{"compound": "AuScO₂", "space_group": "#166", "method": "PBEsol+U", "mean electron mass [m_e]": 0.35}
{"compound": "NiSi2", "space_group": "Fm-3m", "method": "DFT (r2SCAN)", "density of states within about 0.2 eV of the Fermi level [states/eV per atom]": 0.274, "mean Fermi velocity [10⁵ m/s]": 6.755}
{"compound": "RuPdSb", "space_group": "#216", "method": "DFT (r2SCAN)", "density [g/cm³]": 9.856, "mean distance to the nearest neighbour [Å]": 2.621, "lattice constant a [Å]": 6.054, "mean distance from the Sb site to its 8 nearest neighbours [Å]": 2.621}
{"compound": "Pb₃ZnSSe₃", "space_group": "#38", "method": "DFT (PBEsol)", "remark": "doubtful: the gap is so narrow that the bands may be inverted", "hole mass (harmonic mean over directions) [m_e]": 0.188}
{"compound": "Zn₂Pt₃", "space_group": "#166", "method": "PET-OMat-S (machine-learned potential)", "bulk modulus [GPa]": 158}
{"compound": "CrSn₄C₅", "space_group": "#156", "method": "DFT (PBEsol)", "volume [Å³/atom]": 14.9}
{"compound": "Li₂SnSTe₂", "space_group": "#156", "method": "DFT (PBEsol)", "density [g/cm³]": 5.097, "mean distance to the nearest neighbour [Å]": 2.787, "lattice constant a [Å]": 3.871, "lattice constant c [Å]": 10.54, "mean distance from the Li site to its 6 nearest neighbours [Å]": 2.850}
{"compound": "C₁₄H₄Se₁₂", "space_group": "#4", "system": "using the C₁₄H₄S₁₂ cell parameters", "method": "r2SCAN+D3(BJ)", "mean electron mass [m_e]": 2.18}
{"compound": "Ag₇In₂", "space_group": "#164", "method": "PET-OMat-S (machine-learned potential)", "lowest optical phonon at the zone centre (negative if imaginary) [cm⁻¹]": 36.59}
{"compound": "Ti2Br3ClI2", "space_group": "Pm", "method": "HSE06+D3", "computed smallest direct gap [eV]": 1.593}
{"compound": "Ca₄As₂HBr", "space_group": "#166", "method": "hybrid DFT (HSE06)", "computed band gap [eV]": 2.12}
{"compound": "trirutile Ta₂VO₆", "method": "hybrid DFT (HSE06)", "remark": "not the ground state", "energy of formation [eV/atom]": -2.90}